Simulation summary

HfZrRuPtSnTe (space group Pmm2) by r2SCAN with the gap of HSE06, with independent particles → optical constant k of the film at 365 nm 2.79, real part of the film's complex refractive index at 365 nm 4.10
InSnGeAs (space group R3m), temperature: 300 by r2SCAN+rVV10 → four-phonon (4ph) share of scattering among the phonons responsible for heat transport at room temperature from the Peierls–Boltzmann equation in r2SCAN 20.4 %, phonon mean-free-path at a normalised accumulated thermal conductivity of 0.5 at room temperature (Peierls–Boltzmann equation, r²SCAN) 360.0 nm, ΔκL/κL from natural to isotopically pure composition (r2SCAN+vdW, 300 K) 3.4 %
Li2PtIn (space group P4/nmm) by DFT-r2SCAN → B0 68 GPa
germanium disulphide (GeS2) (space group I-42d) by DFT-r2SCAN → r2SCAN-BTE phonon thermal conductivity at room temperature, maximised over all directions 8.96 W/mK
CuFe4AlS8 (space group R3m) by r2SCAN+DMFT at 600 K with no U on the anions and a fixed double counting, paramagnetic, from the conductivity under 0.5 eV → DMFT plasma frequency from the optical conductivity below 0.5 eV 2.88 eV
zinc-blende ZnO by DFT-HSE06 → theoretical bandgap energy 2.38 eV; vs experimental value: band gap = 3.27 eV (zinc blende)
gamma-Bi2MoO6 by an independent-particle absorption spectrum (r2SCAN, shifted to HSE06's gap) → theoretical blueshift of the optical absorption onset from the electronic band gap 0.33 eV, birefringence Δn at 589 nm 0.115, refractive index at a wavelength of 589 nm 2.49
Ca2Tm5S8 (space group I4/mmm) by DFT-r2SCAN → average volume per atom 21.8 Å³ per atom
PbSnS2 (space group P21/m), temperature: 600, bands: hse06, carriers: electrons, doping: 19 by AMSET without the carriers' screening of phonons (r2SCAN's bands fitted to HSE06's, without spin-orbit coupling) → μn at 600 K from AMSET 49 cm²/Vs, electron drift mobility along the second-best axis at T = 600 K from AMSET 51 cm²/Vs, relative contribution of polar optical phonons to electron scattering in the pure crystal at 600 K 95 %, electron POP scattering rate at 600 K (undoped crystal) 106.3 per ps, μn from AMSET at 600 K and 10¹⁹ electrons/cm³ 44 cm²/Vs, σ (AMSET, ne = 10¹⁹ cm⁻³, T = 600 K) 71 S/cm
Cd4SbP3 (space group Pc), (100) facet by r2SCAN+rVV10 → surface energy γ 0.64 J m⁻²
elemental phosphorus (P) (space group Cmc21) by HSEsol, of the electrons alone, at long wavelengths → optical birefringence 0.662, refractive index n 2.686; vs experimental value: P (black phosphorus, Cmce): size of the birefringence = 0.245 (at 520 nm); P (yellow, I-43m): refractive index = 2.1168
Ga4SiSe4 (space group I-4) by HSEsol → magnetization M 0.00 Bohr magnetons per atom